Compound  Symmetry  Functional  Remark  Maximum on-site magnetic moment [Bohr magnetons]  μ_0M_s [T]  Fermi-level spin polarization magnitude [%]  Energy change from FM to the most stable non-FM ordering [meV per magnetic atom]
CoCeSi2  Cmcm, #63  r²SCAN  the magnetic order is undecided  0.35  0.00  0.0  -2